{"compound": "Y-substituted AlN in the layered hexagonal phase, kept flat, with Y at 16.7% cation-site occupancy", "system": "clamped to the wurtzite phase's (0001) plane at -3% biaxial strain, one quasi-random Al40Y8N48 cell", "method": "DFT (LDA)", "remark": "not checked against measurements", "ΔE relative to the wurtzite film [meV per formula unit]": 558.8}